{"formula": "non-crystalline In-Zn oxide of metal composition In:Zn = 1:3", "case": "O atom (bonded to 2 In and 2 Zn; 3.70 Å from the defect) at an O vacancy holding one H (charge -1; as H on metal; the missing O was bonded to 1 In and 3 Zn; nearest metals Zn at 1.9 Å, Zn at 2.1 Å, Zn at 2.1 Å, In at 2.2 Å and Zn at 3.1 Å)", "xc": "LAK on r2SCAN geometries", "remark": "such values missed their lab check; a learned potential made the glass; it may ionize in a larger cell; metals trap two of the electrons, and in HSE06 such forms are almost never as stable as charge +1", "quadrupole coupling C_Q of ¹⁷O [MHz]": 2.54}
{"formula": "non-crystalline Ga-Zn oxide of metal composition Ga:Zn = 2:1", "case": "O atom (bonded to 3 Ga and 1 Zn; 2.69 Å from the defect) at an O vacancy (charge 0; the missing O was bonded to 2 Ga and 1 Zn; nearest metals Ga at 1.4 Å, Ga at 1.5 Å, Zn at 2.1 Å, Zn at 3.1 Å and Ga at 3.1 Å)", "xc": "LAK on r2SCAN geometries", "remark": "such values missed their lab check; a learned potential made the glass", "quadrupole coupling C_Q of ¹⁷O [MHz]": 3.06}
{"formula": "non-crystalline Ga-Zn oxide of metal composition Ga:Zn = 1:2", "case": "O atom (bonded to 2 Ga and 1 Zn; 3.74 Å from the defect) at interstitial H (charge -1; as a hydroxyl; nearest metals Zn at 2.5 Å, Ga at 2.5 Å, Zn at 2.6 Å, Ga at 2.7 Å and Zn at 2.8 Å)", "xc": "HSE06 on r2SCAN geometries", "remark": "such values missed their lab check; a learned potential made the glass; it may ionize in a larger cell; metals trap two of the electrons, and in HSE06 such forms are almost never as stable as charge +1", "quadrupole coupling C_Q of ¹⁷O [MHz]": 5.95}
{"formula": "non-crystalline In-Zn oxide of metal composition In:Zn = 5:1", "case": "O atom (bonded to 3 In; 3.39 Å from the defect) at interstitial H (charge -1; as a hydroxyl; nearest metals Zn at 2.5 Å, In at 2.6 Å, In at 2.6 Å, In at 2.7 Å and In at 3.1 Å)", "xc": "HSE06 on r2SCAN geometries", "remark": "such values missed their lab check; a learned potential made the glass; it may ionize in a larger cell; metals trap two of the electrons, and in HSE06 such forms are almost never as stable as charge +1; includes a lasting rearrangement of the glass", "quadrupole coupling C_Q of ¹⁷O [MHz]": 4.62}
{"formula": "non-crystalline In-Ga oxide of metal composition In:Ga = 3:1", "case": "O atom (bonded to 3 In and 1 Ga; 3.00 Å from the defect) at an O vacancy (charge +2; the missing O was bonded to 4 In; nearest metals In at 2.5 Å, In at 2.6 Å, In at 2.7 Å, In at 2.8 Å and Ga at 2.9 Å)", "xc": "HSE06 on r2SCAN geometries", "remark": "such values missed their lab check; a learned potential made the glass", "quadrupole coupling C_Q of ¹⁷O [MHz]": 1.48}
{"formula": "amorphous In2O3", "case": "O atom (of a hydroxyl; neighbours In at 2.11 Å (which has 6 O), In at 2.24 Å (6 O), In at 2.40 Å (5 O); H at 1.022 Å; 1.02 Å from the defect) at interstitial H (charge -1; as a hydroxyl; nearest metals In at 2.4 Å, In at 2.5 Å, In at 2.7 Å, In at 2.9 Å and In at 2.9 Å)", "xc": "LAK on r2SCAN geometries", "remark": "such values missed their lab check; a learned potential made the glass; it may ionize in a larger cell; metals trap two of the electrons, and in HSE06 such forms are almost never as stable as charge +1; includes a lasting rearrangement of the glass", "quadrupole coupling C_Q of ¹⁷O [MHz]": -4.59, "field-gradient asymmetry η": 0.67}
{"formula": "amorphous InGaZnO4 cooled from the melt at 270 K/ps", "case": "O atom (bonded to 2 Ga and 2 Zn; 3.17 Å from the defect) at an O vacancy with one H 2.1 Å away (charge -1; as H on metal; the missing O was bonded to 1 Ga and 3 Zn; the metals nearest to the vacant site are Ga at 1.7 Å, Zn at 1.8 Å, Zn at 2.0 Å, Zn at 2.6 Å and Zn at 2.7 Å)", "xc": "r2SCAN meta-GGA", "remark": "such values missed their lab check; a learned potential made the glass; it may ionize in a larger cell; metals trap two of the electrons, and in HSE06 such forms are almost never as stable as charge +1; includes a lasting rearrangement of the glass", "quadrupole coupling C_Q of ¹⁷O [MHz]": 3.21, "field-gradient asymmetry η": 0.51}
{"formula": "non-crystalline In-Ga oxide of metal composition In:Ga = 1:2", "case": "O atom (bonded to 1 In and 2 Ga; 3.11 Å from the defect) at an O vacancy (charge 0; the missing O was bonded to 1 In and 2 Ga; nearest metals Ga at 1.5 Å, In at 1.5 Å, Ga at 2.5 Å, Ga at 3.3 Å and In at 3.4 Å)", "xc": "LAK on r2SCAN geometries", "remark": "such values missed their lab check; a learned potential made the glass", "quadrupole coupling C_Q of ¹⁷O [MHz]": 5.22}